DFT results

| compound | system | functional | remark | result |
|---|---|---|---|---|
| a Ga vacancy near the interface of HfO2 on GaAs(110) | 5.0 Å into the GaAs from interface 2, the lower (110) face of GaAs against HfO2, at a site bonded to 4 As | HISS | one site in one model; the same calculation in HSE06 missed its lab check | Et − Ev (-2/-3), GaAs 0.95 eV |
| a Ga vacancy near the interface of Al2O3 on Ga-terminated GaAs(001) | 0.1 Å into the GaAs from interface 1, the upper cation-terminated (001) face of GaAs against Al2O3, at a site bonded to 2 As + 3 O | HISS | one site in one model; a metastable level in HSE06; includes a wider rearrangement of the stack; not converged with the cell's size; the same calculation in HSE06 missed its lab check | Et − Ev (0/-1), GaAs 0.29 eV; Et − Ev (-1/-2), GaAs 0.92 eV; Et − Ev (-2/-3), GaAs 0.71 eV |
| near-interface H interstitial at coherently strained In0.5Ga0.5P on GaAs(001) | 5.3 Å into In0.5Ga0.5P from interface 1, charge +1 configuration bonded to 1 P, charge -1 configuration bonded to 1 Ga | TASK | one site in one model; a metastable level in HSE06; its depth differs with its charge; the same calculation in HSE06 missed its lab check | Et − Ev (+1/0), GaAs 1.20 eV; Et − Ev (0/-1), GaAs 0.38 eV |